DFT results

Zr5NbMn6 in #71 by r²SCAN → principal component of the electric field gradient at the niobium site -2.25 ×10²¹ V/m², Nb-site field-gradient asymmetry parameter 0.35, magnitude of e²qQ/h at the Nb site 17.4 MHz, maximum niobium nuclear quadrupole resonance (NQR) frequency 2.87 MHz
Sc11Fe4Ga9 in Cmmm by r²SCAN → principal component of the electric field gradient at the iron site 2.82 ×10²¹ V/m², Fe-site field-gradient asymmetry parameter 0.45
Na3Cr(AsO4)(CO3) in P21/m by r2SCAN+U → principal component of the electric field gradient at the chromium site -3.73 ×10²¹ V/m², Cr-site field-gradient asymmetry parameter 0.34, magnitude of e²qQ/h at the Cr site 13.5 MHz, maximum chromium nuclear quadrupole resonance (NQR) frequency 6.89 MHz, principal component of the electric field gradient at the carbon site 3.03 ×10²¹ V/m², C-site field-gradient asymmetry parameter 0.17
AgSbTe in #12 by r2SCAN+rVV10 → principal component of the electric field gradient at the silver site 11.5 ×10²¹ V/m², Ag-site field-gradient asymmetry parameter 0.60, principal component of the electric field gradient at the antimony site -14.7 ×10²¹ V/m², Sb-site field-gradient asymmetry parameter 0.98, magnitude of e²qQ/h at the Sb site 193 MHz, maximum antimony nuclear quadrupole resonance (NQR) frequency 51.3 MHz
K4BeP2 in R-3m by r2SCAN+rVV10 → principal component of the electric field gradient at the beryllium site -1.27 ×10²¹ V/m², Be-site field-gradient asymmetry parameter 0.00, magnitude of e²qQ/h at the Be site 1.62 MHz, maximum beryllium nuclear quadrupole resonance (NQR) frequency 0.812 MHz, principal component of the electric field gradient at the phosphorus site -1.94 ×10²¹ V/m², P-site field-gradient asymmetry parameter 0.00
HfFeGe in #139 by r²SCAN → principal component of the electric field gradient at the germanium site 2.85 ×10²¹ V/m², Ge-site field-gradient asymmetry parameter 0.00, magnitude of e²qQ/h at the Ge site 13.5 MHz, maximum germanium nuclear quadrupole resonance (NQR) frequency 2.25 MHz
Nb2FeB2 in #65 by r²SCAN → principal component of the electric field gradient at the niobium site -2.40 ×10²¹ V/m², Nb-site field-gradient asymmetry parameter 0.17, magnitude of e²qQ/h at the Nb site 18.6 MHz, maximum niobium nuclear quadrupole resonance (NQR) frequency 3.09 MHz, principal component of the electric field gradient at the iron site 0.11 ×10²¹ V/m², Fe-site field-gradient asymmetry parameter 0.48
ordered Sr0.5Ca0.5HfO3 in #26 by r²SCAN → principal component of the electric field gradient at the strontium site -4.92 ×10²¹ V/m², Sr-site field-gradient asymmetry parameter 0.52, magnitude of e²qQ/h at the Sr site 36.3 MHz, maximum strontium nuclear quadrupole resonance (NQR) frequency 5.91 MHz, principal component of the electric field gradient at the calcium site -2.24 ×10²¹ V/m², Ca-site field-gradient asymmetry parameter 0.09
ThAs2 in Pnma by r²SCAN → principal component of the electric field gradient at the thorium site -3.19 ×10²¹ V/m², Th-site field-gradient asymmetry parameter 0.01, magnitude of e²qQ/h at the Th site 240 MHz, maximum thorium nuclear quadrupole resonance (NQR) frequency 71.9 MHz
MnAl2Sb2(PO4)6 in #148 by r2SCAN+U → principal component of the electric field gradient at the phosphorus site -3.21 ×10²¹ V/m², P-site field-gradient asymmetry parameter 0.64
Mn3Fe2RhAs3 in Amm2 by r²SCAN → principal component of the electric field gradient at the iron site -3.54 ×10²¹ V/m², Fe-site field-gradient asymmetry parameter 0.74, principal component of the electric field gradient at the rhodium site -2.07 ×10²¹ V/m², Rh-site field-gradient asymmetry parameter 0.36
HfZrCTe in #186 by r²SCAN → principal component of the electric field gradient at the hafnium site 8.30 ×10²¹ V/m², Hf-site field-gradient asymmetry parameter 0.00, magnitude of e²qQ/h at the Hf site 677 MHz, maximum hafnium nuclear quadrupole resonance (NQR) frequency 145 MHz, principal component of the electric field gradient at the zirconium site 3.01 ×10²¹ V/m², Zr-site field-gradient asymmetry parameter 0.00